WC-type niobium nitride (at a pressure of 12 GPa) was studied in PBEsol, where its change in volume equals -3.255 %.
Within PBE+D3(BJ), SnSbCl in #156 (at a pressure of 2 GPa) is found to have a change in volume of -5.541 %.
Pb$_{2}$ZnSeTe$_{2}$ in #156 (at a pressure of 3 GPa) was studied in r2SCAN, where its change in volume equals -10.65 %.
Within r2SCAN, Hf$_{3}$Zr$_{2}$N$_{5}$ in #166 (at a pressure of 8 GPa) is found to have a change in volume of -2.708 %.
RuCo$_{2}$NiSi$_{8}$ in #123 (at a pressure of 2 GPa) was studied in PBEsol, where its change in volume equals -1.053 %.
Cu$_{2}$InGaO$_{4}$ in #164 (at a pressure of 6 GPa) was studied in PBEsol, where its change in volume equals -4.003 %.
Within PBEsol, tricalcium tungstate in #148 (at a pressure of 16 GPa) is found to have a change in volume of -10.20 %.
YAl$_{7}$N$_{8}$ in #123 (at a pressure of 3 GPa) was studied in PBEsol, where its change in volume equals -1.283 %.
SiSn in I-4m2 (at 6 GPa) was studied in PBEsol, where its change in volume equals -6.657 %.
NaLaHf2O6 in P4/mmm (at 3 GPa) was studied in PBE, where its change in volume equals -1.709 %.
Within PBEsol, GeTaCSn in #156 (at a pressure of 6 GPa) is found to have a change in volume of -5.345 %.
Sr$_{2}$TiIrS$_{6}$ in #87 (at a pressure of 6 GPa) was studied in PBE, where its change in volume equals -6.482 %.
Mn$_{2}$SSe in #187 (at a pressure of 15 GPa) was studied in PBEsol, where its change in volume equals -21.28 %.
Ti4Al2CN in P-3m1 (at 7.5 GPa) was studied in PBEsol, where its change in volume equals -4.332 %.
Within PBEsol, Ti$_{2}$Ag in #139 (at a pressure of 4.5 GPa) is found to have a change in volume of -3.340 %.
Au$_{3}$In$_{3}$N$_{2}$Sb$_{2}$ in #99 (at a pressure of 1 GPa) was studied in PBEsol, where its change in volume equals -1.492 %.